First-principles data

compound & symmetry & theory & mean distance from Co to its 6 nearest neighbours [Å] \\
\hline
CoInO$_{4}$ & P2$_{1}$/c & r²SCAN & 1.852 \\